{"compound": "coherent rutile TiO2/ZrO2 multilayer with periodic (110) stacking", "system": "1 and 1 cation planes in turn, stress-free, space group Pc, the ideal rutile cell's axes a ≤ b", "method": "PBEsol on r2SCAN+rVV10 geometries", "remark": "not checked against measurements", "mean Born effective charge of O along a [e]": -2.77, "mean Born effective charge of O along b [e]": -2.77, "mean Born effective charge of O along c [e]": -3.23}
{"compound": "Ruddlesden-Popper Sr4Ti3O10", "system": "stress-free, space group Cmce, the ideal Ruddlesden-Popper cell's axes a ≤ b", "method": "PBEsol on r2SCAN+rVV10 geometries", "remark": "not checked against measurements; its symmetry isn't settled", "mean Born effective charge of O along a [e]": -3.13, "mean Born effective charge of O along b [e]": -3.13, "mean Born effective charge of O along c [e]": -2.92}
{"compound": "rutile TiO2 with 2 Al_Ti and 1 V_O per 8-f.u. cell", "system": "lowest-energy config. found, (110) film, ε_biaxial = +1%, SG Cm, ideal rutile axes a ≤ b", "method": "PBEsol on r2SCAN+rVV10 geometries", "remark": "not checked against measurements", "mean Born effective charge of O along a [e]": -2.56, "mean Born effective charge of O along b [e]": -2.56, "mean Born effective charge of O along c [e]": -3.02}
{"compound": "perovskite-type PbTiO3", "system": "film orientation: (001), biaxial strain: -1%, SG: P4mm, axes: pseudocubic, a ≤ b", "method": "PBEsol on r2SCAN+rVV10 geometries", "remark": "not checked against measurements; functionals give different space groups", "mean Born effective charge of O along a [e]": -3.33, "mean Born effective charge of O along b [e]": -3.33, "mean Born effective charge of O along c [e]": -3.01}
{"compound": "rutile TiO2 with 2 Al for Ti and 1 O vacancy in 8 formula units", "system": "lowest arrangement found, (101) film strained 50% of the way to the lattice of IrO2, space group P1, the ideal rutile cell's axes", "method": "PBEsol on r2SCAN+rVV10 geometries", "remark": "not checked against measurements", "mean Born effective charge of O along a [e]": -2.56, "mean Born effective charge of O along b [e]": -2.52, "mean Born effective charge of O along c [e]": -3.02}
{"compound": "rutile-phase TiO2 containing 1 Al in place of Ti and 1 F in place of O per 8 formula units", "system": "most stable configuration found, (110)-oriented film coherently strained on SnO2, P1 symmetry, ideal rutile axes with a ≤ b", "method": "PBEsol on r2SCAN+rVV10 geometries", "remark": "not checked against measurements", "mean Born effective charge of O along a [e]": -2.69, "mean Born effective charge of O along b [e]": -2.62, "mean Born effective charge of O along c [e]": -2.69, "mean Born effective charge of F along a [e]": -1.60, "mean Born effective charge of F along b [e]": -1.65, "mean Born effective charge of F along c [e]": -1.43}
{"compound": "perovskite-type NdScO3", "system": "space group Pnma, zero stress, pseudocubic axes with a ≤ b ≤ c", "method": "PBEsol on r2SCAN+rVV10 geometries", "remark": "not checked against measurements", "mean Born effective charge of O along a [e]": -2.56, "mean Born effective charge of O along b [e]": -2.73, "mean Born effective charge of O along c [e]": -2.73}
{"compound": "4-formula-unit SrTiO3 perovskite supercell with 1 La substituted for Sr and 1 Al for Ti", "system": "minimum-energy configuration among those tried, (001) film, biaxial strain ε∥ = -1%, SG P2, apc ≤ bpc", "method": "PBEsol on r2SCAN+rVV10 geometries", "remark": "not checked against measurements; for one orientation of the dopants", "mean Born effective charge of O along a [e]": -2.91, "mean Born effective charge of O along b [e]": -2.98, "mean Born effective charge of O along c [e]": -2.94}
{"compound": "perovskite-type SrTiO3/CaHfO3 superlattice with (110) interfaces", "system": "1 and 1 cation planes in turn, stress-free, space group Ccc2, pseudocubic axes a ≤ b", "method": "PBEsol on r2SCAN+rVV10 geometries", "remark": "not checked against measurements", "mean Born effective charge of O along a [e]": -2.81, "mean Born effective charge of O along b [e]": -2.81, "mean Born effective charge of O along c [e]": -2.62}
{"compound": "TiO2 (rutile phase, 8-f.u. supercell, 1 Ti replaced with Si)", "system": "(101) film coherently strained to MoO2, space group P1, axes of the ideal rutile cell", "method": "PBEsol on r2SCAN+rVV10 geometries", "remark": "not checked against measurements", "mean Born effective charge of O along a [e]": -2.39, "mean Born effective charge of O along b [e]": -2.51, "mean Born effective charge of O along c [e]": -3.44}
{"compound": "Ruddlesden-Popper Sr2TiO4", "system": "(001) film at +2% biaxial strain, space group I4/mmm, the ideal Ruddlesden-Popper cell's axes a ≤ b", "method": "PBEsol on r2SCAN+rVV10 geometries", "remark": "not checked against measurements", "mean Born effective charge of O along a [e]": -2.88, "mean Born effective charge of O along b [e]": -2.88, "mean Born effective charge of O along c [e]": -2.70}
{"compound": "(V + N)-doped rutile TiO2 (8-f.u. cell, 1 Ti replaced with V, 1 O replaced with N)", "system": "lowest-energy config. found, stress = 0, SG Cm, ideal rutile axes, a ≤ b", "method": "PBEsol on r2SCAN+rVV10 geometries", "remark": "not checked against measurements", "mean Born effective charge of O along a [e]": -3.06, "mean Born effective charge of O along b [e]": -3.06, "mean Born effective charge of O along c [e]": -3.69, "mean Born effective charge of N along a [e]": -2.39, "mean Born effective charge of N along b [e]": -2.39, "mean Born effective charge of N along c [e]": -3.53}
{"compound": "rs-MgO (16-f.u. supercell, 1 Mg replaced with Be)", "system": "(111) film clamped to the lattice of NbN, space group Cm, pseudocubic axes a ≤ b ≤ c", "method": "PBEsol on r2SCAN+rVV10 geometries", "remark": "not checked against measurements", "mean Born effective charge of O along a [e]": -1.99, "mean Born effective charge of O along b [e]": -1.99, "mean Born effective charge of O along c [e]": -1.99}
{"compound": "perovskite-type LaScO3", "system": "(001) epilayer, 0% equibiaxial strain, Pnma, pseudocubic axes chosen so that a ≤ b", "method": "PBEsol on r2SCAN+rVV10 geometries", "remark": "not checked against measurements", "mean Born effective charge of O along a [e]": -2.79, "mean Born effective charge of O along b [e]": -2.67, "mean Born effective charge of O along c [e]": -2.79}
{"compound": "perovskite-type SrTiO3", "system": "(110) film clamped to the lattice of SrVO3, space group Imm2, pseudocubic axes a ≤ b", "method": "PBEsol on r2SCAN+rVV10 geometries", "remark": "not checked against measurements", "mean Born effective charge of O along a [e]": -3.25, "mean Born effective charge of O along b [e]": -3.25, "mean Born effective charge of O along c [e]": -3.30}
{"compound": "rutile-phase TiO2 containing 1 Ta in place of Ti and 1 N in place of O per 16 formula units", "system": "lowest-energy config. found, stress = 0, SG Cm, ideal rutile axes, a ≤ b", "method": "PBEsol on r2SCAN+rVV10 geometries", "remark": "not checked against measurements", "mean Born effective charge of O along a [e]": -3.11, "mean Born effective charge of O along b [e]": -3.11, "mean Born effective charge of O along c [e]": -3.77, "mean Born effective charge of N along a [e]": -3.61, "mean Born effective charge of N along b [e]": -3.61, "mean Born effective charge of N along c [e]": -4.42}